{"compound": "alpha-SnSe", "system": "at the r2SCAN+rVV10 geometry", "method": "r2SCANh", "calculated bandgap energy [eV]": 1.25, "measured": "band gap 0.88 eV (B29)"}
{"compound": "gray As", "method": "RPBE", "remark": "it relaxed far from the starting structure", "calculated bandgap energy [eV]": 1.67, "measured": "As (grey amorphous): band gap 1.2 eV (300 K)"}